First-principles data

cubic MgIrPdSn [F4̄3m, no. 216]
functional: DFT (r2SCAN)
interband ε2 at 0.5 eV: 46
interband ε2 at 0.75 eV: 33
interband ε2 at 1 eV: 12
interband ε2 at 1.25 eV: 8.4
interband ε2 at 1.5 eV: 7.6
interband ε2 at 2 eV: 8.5

tetragonal Ta₄W₃Mn [P4/mmm, no. 123]
functional: DFT (r2SCAN)
interband ε2 at 3 eV: 18
interband ε2 at 5 eV: 21

Ba4Au3Sn [Pmm2]
functional: DFT (r2SCAN)
interband ε2 at 0.5 eV: 40
interband ε2 at 0.75 eV: 29
interband ε2 at 1 eV: 22
interband ε2 at 1.25 eV: 17
interband ε2 at 1.5 eV: 15
interband ε2 at 2 eV: 9.0

trigonal NaLuCu₂P₂ [P3̄m1, no. 164]
functional: DFT (r2SCAN)
interband ε2 at 0.5 eV: 0.22
interband ε2 at 0.75 eV: 0.31
interband ε2 at 1 eV: 0.97
interband ε2 at 1.25 eV: 0.41
interband ε2 at 1.5 eV: 3.9
interband ε2 at 2 eV: 14

orthorhombic Ba₂Au₅Zn₅ [Pmmm, no. 47]
functional: DFT (r2SCAN)
interband ε2 at 0.5 eV: 100
interband ε2 at 0.75 eV: 53
interband ε2 at 1 eV: 38
interband ε2 at 1.25 eV: 22
interband ε2 at 1.5 eV: 17
interband ε2 at 2 eV: 11

hexagonal CaPtSn [P6̄2m, no. 189]
functional: DFT (r2SCAN)
interband ε2 at 0.5 eV: 67
interband ε2 at 0.75 eV: 26
interband ε2 at 1 eV: 28
interband ε2 at 1.25 eV: 28
interband ε2 at 1.5 eV: 17
interband ε2 at 2 eV: 17

Sr6Au5P [Immm]
functional: DFT (r2SCAN)
interband ε2 at 3 eV: 6.5
interband ε2 at 5 eV: 5.2

cubic MgAgAu₂ [Fm3̄m, no. 225]
functional: DFT (r2SCAN)
interband ε2 at 0.5 eV: 52
interband ε2 at 0.75 eV: 18
interband ε2 at 1 eV: 20
interband ε2 at 1.25 eV: 19
interband ε2 at 1.5 eV: 11
interband ε2 at 2 eV: 8.4

tetragonal Ca₂Pt₄Al₃Ge [P4̄m2, no. 115]
functional: DFT (r2SCAN)
interband ε2 at 3 eV: 7.0
interband ε2 at 5 eV: 6.0

NbAuZn2 [P4/mmm]
functional: DFT (r2SCAN)
interband ε2 at 3 eV: 15
interband ε2 at 5 eV: 9.1

orthorhombic Sr₇Pt₃ [Pnma, no. 62]
functional: DFT (r2SCAN)
interband ε2 at 0.5 eV: 48
interband ε2 at 0.75 eV: 31
interband ε2 at 1 eV: 27
interband ε2 at 1.25 eV: 25
interband ε2 at 1.5 eV: 18
interband ε2 at 2 eV: 11

orthorhombic La₂Ru [Pnma, no. 62]
functional: DFT (r2SCAN)
interband ε2 at 0.5 eV: 60
interband ε2 at 0.75 eV: 42
interband ε2 at 1 eV: 29
interband ε2 at 1.25 eV: 28
interband ε2 at 1.5 eV: 24
interband ε2 at 2 eV: 21

orthorhombic Sc₄PTe₃ [Cmmm, no. 65]
functional: DFT (r2SCAN)
interband ε2 at 0.5 eV: 22
interband ε2 at 0.75 eV: 11
interband ε2 at 1 eV: 15
interband ε2 at 1.25 eV: 13
interband ε2 at 1.5 eV: 10
interband ε2 at 2 eV: 7.5

YMg2Ga6 [P6/mmm]
functional: DFT (r2SCAN)
interband ε2 at 3 eV: 15
interband ε2 at 5 eV: 4.8

cubic Mg₄Ir₇As₆ [Im3̄m, no. 229]
functional: DFT (r2SCAN)
interband ε2 at 0.5 eV: 32
interband ε2 at 0.75 eV: 24
interband ε2 at 1 eV: 16
interband ε2 at 1.25 eV: 8.1
interband ε2 at 1.5 eV: 12
interband ε2 at 2 eV: 22

La2RuRh3P4 [P-4m2]
functional: DFT (r2SCAN)
interband ε2 at 0.5 eV: 43
interband ε2 at 0.75 eV: 26
interband ε2 at 1 eV: 20
interband ε2 at 1.25 eV: 22
interband ε2 at 1.5 eV: 22
interband ε2 at 2 eV: 16

orthorhombic Sr₃Au₂Zn₉ [Immm, no. 71]
functional: DFT (r2SCAN)
interband ε2 at 0.5 eV: 118
interband ε2 at 0.75 eV: 64
interband ε2 at 1 eV: 41
interband ε2 at 1.25 eV: 30
interband ε2 at 1.5 eV: 24
interband ε2 at 2 eV: 14

monoclinic Ag₅Br₄F₂ [C2/m, no. 12]
functional: r2SCAN+rVV10
interband ε2 at 3 eV: 0.95
interband ε2 at 5 eV: 2.9

orthorhombic Ru₂Rh₃Pt [Cmcm, no. 63]
functional: DFT (r2SCAN)
interband ε2 at 3 eV: 19
interband ε2 at 5 eV: 5.0

orthorhombic TiRh₂Pt₅ [Pbam, no. 55]
functional: DFT (r2SCAN)
interband ε2 at 0.5 eV: 167
interband ε2 at 0.75 eV: 99
interband ε2 at 1 eV: 69
interband ε2 at 1.25 eV: 64
interband ε2 at 1.5 eV: 56
interband ε2 at 2 eV: 40

tetragonal LaSbTe [P4/nmm, no. 129]
functional: r2SCAN+rVV10
interband ε2 at 0.5 eV: 6.0
interband ε2 at 0.75 eV: 8.3
interband ε2 at 1 eV: 14
interband ε2 at 1.25 eV: 7.7
interband ε2 at 1.5 eV: 5.1
interband ε2 at 2 eV: 3.8

orthorhombic CrFe₅ [Cmmm, no. 65]
functional: DFT (r2SCAN)
interband ε2 at 0.5 eV: 58
interband ε2 at 0.75 eV: 57
interband ε2 at 1 eV: 49
interband ε2 at 1.25 eV: 39
interband ε2 at 1.5 eV: 34
interband ε2 at 2 eV: 29

orthorhombic BaSr₃Pd [Cmmm, no. 65]
functional: r2SCAN+rVV10
interband ε2 at 3 eV: 3.7
interband ε2 at 5 eV: 1.5

tetragonal Ca₂Ag₂Sn [P4/mbm, no. 127]
functional: DFT (r2SCAN)
interband ε2 at 3 eV: 7.1
interband ε2 at 5 eV: 3.7